Computed values

Formula, Symmetry, Functional, Result, measured
ordered Zr2Te2.5Se0.5, C2/m, r²SCAN+rVV10, electron occupation of the 4d subshell per zirconium atom 3.1; Zr 4d-band center vs. EF (occupied states) -2.96 eV; electron occupation of the 5s subshell per tellurium atom 1.8; Te 5s-band center vs. EF (occupied states) -11.46 eV; electron occupation of the 5p subshell per tellurium atom 4.4; Te 5p-band center vs. EF (occupied states) -3.07 eV, -
fcc Ca, Fm-3m, DFT-r2SCAN, G-modulus 9.2 GPa; elastic modulus (E) 23.5 GPa; Poisson's ratio (μ) 0.28; crystallographic density Dx 1.54 g/cc; bulk modulus of elasticity 17.9 GPa; elastic anisotropy (universal index) 3.4, "shear modulus = 7.9 GPa, Young's modulus = 19.5 GPa, Poisson's ratio = 0.31 (fcc, polycrystal, derived from measured elastic moduli), density = 1.54 g/cm³ (given as relative density), bulk modulus = 17.2 GPa"
Ba2AuBi, P4/mmm, DFT-HSE06, calculated electronic band gap 0.00 eV, -
Fe5Ni4, I4/mmm, DFT-r2SCAN, electron occupation of the 3d subshell per iron atom 6.7; Fe 3d-band center vs. EF (occupied states) -2.96 eV; electron occupation of the 3d subshell per nickel atom 8.8; Ni 3d-band center vs. EF (occupied states) -2.38 eV, -
Ca3Pa2MgP6, C2/m, DFT-r2SCAN, effective mass mn* for electrons 2° away from [101] 0.57 m₀; me* along b 0.76 m₀; effective mass mn* for electrons 2° away from [10−1] 1.6 m₀, -
LaAcAs2, R-3m, r²SCAN+rVV10, N(EF) including spin-orbit coupling 0.004 per eV per atom, -
MnPd15Zn4, P4/mmm, DFT-r2SCAN, E_form -0.33 eV/atom, -
BaZnGa6, P4/mmm, DFT-r2SCAN, color coordinate L* 82; CIE 1976 a* coordinate 0.00; CIE b* -1; C*ab 1, -
Ca2AgGe, P4/mmm, DFT-r2SCAN, DOS(EF) 0.37 per eV per atom, -
CsCd(SCN)3, P2_1/c, DFT-r2SCAN, me* (5° from [100]) 1.1 m₀; me* along b 2.9 m₀; effective electron mass at 5° to the ab-plane normal 3.3 m₀, -
Sc3TaRh4, P4/mmm, DFT-r2SCAN, bare conduction-electron plasma energy Ep 4.41 eV; minimum unscreened plasma energy over polarizations 3.95 eV; energy of the lowest-lying plasmon 11.43 eV; plasmonic figure of merit −ε′/ε″ at 633 nm 0.30; solar absorptance at zero transmittance 41 %; daylight transmission at 10 nm thickness 40 %, -
V5Ru6Ir, Immm, DFT-r2SCAN, magnetic moment 0.00 Bohr magnetons per atom, -
Ti3Rh5Pd, P6_3/mcm, DFT-r2SCAN, distance between the nearest titanium and rhodium atoms 2.44 Å; minimum Pd–Pd interatomic distance 2.69 Å; minimum Rh–Rh interatomic distance 2.69 Å, -
La4ThP5, I4/m, r²SCAN+rVV10, EFG tensor eigenvalue Vzz for La 1.85 ×10²¹ V/m²; quadrupole asymmetry parameter for lanthanum 0.15; magnitude of the La quadrupole coupling constant 9.20 MHz; La NQR frequency ν_NQR (highest line) 1.97 MHz; EFG tensor eigenvalue Vzz for Th 9.75 ×10²¹ V/m²; quadrupole asymmetry parameter for thorium 0.00, -
KRh2As2, I4/mmm, DFT-r2SCAN, volume-normalised absorption cross-section of a small spherical particle in water over 400–700 nm 14 μm²/μm³; volume-normalised absorption cross-section of a small spherical particle in water over 700–1350 nm 8.1 μm²/μm³, -
PbMn(PO4)2, C2/m, r²SCAN+U, G-modulus 53.4 GPa; elastic modulus (E) 132 GPa; Poisson's ratio (μ) 0.24; crystallographic density Dx 5.03 g/cc; bulk modulus of elasticity 74.1 GPa; elastic anisotropy (universal index) 0.78, -